La5YAs6 in C2/m by r²SCAN -> lattice parameter a 7.522 Å, b-axis length 13.03 Å, unit-cell parameter c 7.521 Å, density 5.893 g/cm³, mean NN distance 3.034 Å, conventional unit-cell parameter β 109.5 °
PtSiS in Pca21 by PBEsol -> lattice parameter a 5.761 Å, b-axis length 5.828 Å, unit-cell parameter c 5.714 Å, density 8.836 g/cm³, mean NN distance 2.275 Å, shortest interatomic distance d_min 2.226 Å
RbVN2 in Fd-3m, Nb_V center, 12.5% Nb doping by HSE06 -> lattice parameter a 8.282 Å, average bond length at the dopant site (4 nearest neighbors) 1.900 Å, change in average atomic volume 2.876 %
ScCoBN in P4/nmm by PBEsol -> lattice parameter a 3.290 Å, unit-cell parameter c 7.233 Å
Tl2PbZrS4 in C2/c, Br substituting for S (1-fold site), 6.25% Br by r²SCAN -> lattice parameter a 15.79 Å, b-axis length 8.292 Å, unit-cell parameter c 6.808 Å, average distance from the impurity site to its closest neighbour 2.888 Å, change in average atomic volume 1.607 %
FeBiO4 in Cmmm by r²SCAN -> lattice parameter a 6.630 Å, b-axis length 6.787 Å, unit-cell parameter c 3.228 Å, density 7.520 g/cm³, mean NN distance 2.030 Å, average distance between Bi and its 6 nearest neighbours 2.110 Å
orthorhombic LaScO3 in Pnma, P_O center (4-fold site), 1/24 substitution by HSE06 -> lattice parameter a 5.764 Å, b-axis length 8.363 Å, unit-cell parameter c 5.699 Å, average bond length at the dopant site (4 nearest neighbors) 2.626 Å, change in average atomic volume 3.652 %
Pt4Cu2Al9 in P3m1, Ga substituting for Al (site 6 of 9), 1 in 27 by r²SCAN -> lattice parameter a 4.208 Å, unit-cell parameter c 15.26 Å, average bond length at the dopant site (11 nearest neighbors) 2.790 Å, change in average atomic volume 0.050 %